First-principles data

r2SCAN+rVV10 predicts that a free-standing (110) film of 6 cation layers cut from tetragonal (P42/nmc) Hf0.5Zr0.5O2 (indexed on a 3.6 × 3.6 × 5.2 Å cell, Hf and Zr in alternate planes, with 1 NH3 taken up on each face per 26 Å² cell) (remark: not checked against measurements; it may have no barrier to the lower form; only metastable) has a surface formation energy (mean of both faces, relative to the crystal and free NH3 at 0 K) of 1.36 J m⁻², an excess energy over the bulk monoclinic (P21/c) polymorph and free NH3 molecules at 0 K of 465.7 meV per cation, an adsorption energy per NH3 relative to the bare film (negative if favorable) of -1.364 eV and an E_rel with respect to the lowest minimum located for this film of 103 meV per cation.